Tb3Ag3Ga8 (Immm), (012) surface by r²SCAN -> electron work function 3.94 eV
(100) ε-Au3In surface by PBEsol -> electron work function 4.90 eV
(10-17) rhombohedral Sc2Ni4Ga3 surface (R-3m) by r²SCAN -> electron work function 3.93 eV
GdHfB4 (P6/mmm), (0001) surface by r²SCAN -> electron work function 3.25 eV
(101) monoclinic Ba6PtAg surface (C2) by r²SCAN -> electron work function 2.27 eV
(110) orthorhombic ErMnAl surface (Imma) by r²SCAN -> electron work function 3.63 eV
(111) AuCu3-type NpPd3 surface by r²SCAN -> electron work function 3.83 eV
(111) cubic ordered Ga0.25Al0.75 surface (Pm-3m) by r2SCAN+rVV10 -> electron work function 4.11 eV
(101) CuAl2-type Ta2Ni surface, NSP calculation by r²SCAN -> electron work function 4.34 eV
(0001) rhombohedral TiNb2C2 surface (R-3m) by r²SCAN -> electron work function 4.73 eV
(211) L12 NbRu3 surface (Pm-3m) by r²SCAN -> electron work function 4.33 eV
Sr2NbO4 (I4/mmm), (102) surface by r²SCAN -> electron work function 2.65 eV
(201) orthorhombic Sm3NiSi2 surface (Pnma) by r²SCAN -> electron work function 3.29 eV
Ag5Ga (C2/m), (13-1) surface by r²SCAN -> electron work function 4.58 eV
(211) tetragonal U2RuC2 surface (I4/mmm) by r²SCAN -> electron work function 2.62 eV
tetragonal CoSn2 (cobalt distannide) (I4/mcm), (211) surface by r²SCAN -> electron work function 4.38 eV